Formula & Space group & Case & Theory & Remark & Result & measured \\
\hline
SrSn2S3 & Imm2, No. 44 & - & r2SCAN+rVV10 & - & calculated Kane energy at the minimum direct band gap 1.94 eV & - \\
LiMg2Be8AlN8 & C2/m, No. 12 & gap: HSE06, wavelength: 589, thickness: 500 & r²SCAN & - & calculated Kane energy at the minimum direct band gap 0.02 eV & - \\
Nb3V3O8 & P2_1/m, No. 11 & gap: HSE06, wavelength: 1550, thickness: 500 & r2SCAN+U & - & calculated Kane energy at the minimum direct band gap 0.20 eV & - \\
Mg2BeP2 & P6_3/mmc, No. 194 & - & r²SCAN & - & calculated Kane energy at the minimum direct band gap 0.00 eV & - \\
MnScGaS4 & Pnma, No. 62 & gap: HSE06, wavelength: 589, thickness: 500 & r²SCAN & - & calculated Kane energy at the minimum direct band gap 0.01 eV & - \\
Ba2ZrO3(TeO3) & Cm, No. 8 & - & r²SCAN & - & calculated Kane energy at the minimum direct band gap 1.91 eV & - \\
K5V10O27F & Pm, No. 6 & gap: HSE06, wavelength: 589, thickness: 500 & r²SCAN & - & calculated Kane energy at the minimum direct band gap 0.00 eV & - \\
Lu2ZrO5 & Cmc21 & gap: HSE06, wavelength: 589, thickness: 500 & r²SCAN & - & calculated Kane energy at the minimum direct band gap 1.05 eV & - \\
MgFeScO4 & P4_122, No. 91 & gap: HSE06, wavelength: 193, thickness: 500 & r2SCAN+U & - & calculated Kane energy at the minimum direct band gap 0.00 eV & - \\
Sn4O7 & P4_2/m, No. 84 & gap: G0W0, wavelength: 589, thickness: 500 & r²SCAN & - & calculated Kane energy at the minimum direct band gap 0.00 eV & - \\
La3Ge6N11 & P4bm, No. 100 & gap: HSE06, wavelength: 589, thickness: 500 & r²SCAN & - & calculated Kane energy at the minimum direct band gap 0.01 eV & - \\
LuNbO3 & P21 & - & r²SCAN & - & calculated Kane energy at the minimum direct band gap 1.16 eV & - \\
KTaSeS & P6_3mc, No. 186 & - & r2SCAN+rVV10 & - & calculated Kane energy at the minimum direct band gap 3.77 eV & - \\
Zn3SnGeTe5 & R3m, No. 160 & - & r²SCAN & - & calculated Kane energy at the minimum direct band gap 0.46 eV & - \\
SiP4Se2 & P-1, No. 2 & - & r²SCAN & - & calculated Kane energy at the minimum direct band gap 1.83 eV & - \\
Fe2O3 & Pna21 & - & r2SCAN+U & - & calculated Kane energy at the minimum direct band gap 0.00 eV; calculated offset of the absorption edge above Eg 0.22 eV; birefringence Δn at 589 nm 0.054; refractive index n (λ = 589 nm) 2.72 & Fe2O3 (hematite, R-3c): size of the birefringence = 0.28 (at 589 nm, uniaxial negative), refractive index = 3.22 (at 589 nm) \\
TiVO3 & C2/m, No. 12 & - & r2SCAN+U & - & calculated Kane energy at the minimum direct band gap 0.11 eV; calculated offset of the absorption edge above Eg 0.03 eV; birefringence Δn at 589 nm 1.412; refractive index n (λ = 589 nm) 1.78 & - \\
zirconium dichloride & P6_3/mmc, No. 194 & - & r²SCAN & - & calculated Kane energy at the minimum direct band gap 0.04 eV; calculated offset of the absorption edge above Eg 0.60 eV & - \\
mercurous tungstate & C2/c, No. 15 & - & r²SCAN & - & calculated Kane energy at the minimum direct band gap 1.71 eV & - \\
scheelite-type sodium perrhenate & - & gap: HSE06, wavelength: 470, thickness: 500 & r²SCAN & - & calculated Kane energy at the minimum direct band gap 0.00 eV & - \\
Zn3Ge2Te5 & R3m, No. 160 & - & r²SCAN & - & calculated Kane energy at the minimum direct band gap 1.36 eV & - \\
Chevrel-phase ThMo6S8 & - & gap: G0W0, wavelength: 589, thickness: 100 & r²SCAN & - & calculated Kane energy at the minimum direct band gap 0.35 eV & - \\
titanium(III) oxide & Pbcn, No. 60 & - & r2SCAN+U & - & calculated Kane energy at the minimum direct band gap 0.05 eV; calculated offset of the absorption edge above Eg 0.06 eV; birefringence Δn at 589 nm 0.150; refractive index n (λ = 589 nm) 2.44 & - \\
LaDyTi2O5S2 & I4mm, No. 107 & gap: HSE06, wavelength: 589, thickness: 500 & r²SCAN & 4f levels left out & calculated Kane energy at the minimum direct band gap 0.01 eV & - \\